First-principles data

Compound  System  Method  Remark  Result
CF2/RuO2(110), clean surface  molecular adsorption, coverage 0.85 nm⁻²  rev-vdW-DF2  -  shortest C-Ru bond length between adsorbate and surface 2.17 Å
Ru(MeCp)2 adsorbed on Ru(0001) precovered with 10.1 H per nm²  lateral cell area: 1.59 nm²  rev-vdW-DF2  the search may have missed a lower arrangement of the layer  minimum adsorbate–surface C–Ru distance 2.32 Å; minimum adsorbate–surface H–Ru distance 1.93 Å; maximum Ru-C bond length within the adsorbate 2.22 Å; largest C-C bond length inside the adsorbate 1.50 Å; r(C–H) within the adsorbate 1.16 Å
CH2CO adsorbed on Al/Ru-terminated RuAl(110)  -  rev-vdW-DF2  some starts fell apart, so it may be short-lived  minimum adsorbate–surface C–Ru distance 2.02 Å; minimum adsorbate–surface C–Al distance 2.50 Å; minimum adsorbate–surface O–Al distance 1.88 Å; minimum adsorbate–surface O–Ru distance 2.38 Å; r(C–H) within the adsorbate 1.09 Å; C-C bond length of the adsorbed species 1.41 Å